formula & space group & method & largest longitudinal e [C/m²] & largest longitudinal d [pC/N] & largest shear d [pC/N] & size of hydrostatic d [pC/N] & largest longitudinal g [mV m/N] & largest thickness coupling k2 [%] \\
\hline
Hg₃AsS₄Cl & P6₃mc, no. 186 & DFT-r2SCAN & 0.26 & 12.7 & 9.6 & 11.1 & 153 & 3.7 \\
PtGeTe & P2₁3, no. 198 & DFT-r2SCAN & 0.13 & 1.1 & 1.8 & 0.0 & 3.7 & 0.0 \\
SnCo₄Se₈ & F-43m, no. 216 & DFT-r2SCAN & 0.06 & 0.7 & 1.2 & 0.0 & 4.2 & 0.0 \\
Ga3AlP4 & I-42m & DFT-r2SCAN & 0.12 & 0.8 & 1.4 & 0.0 & 8.5 & 0.1 \\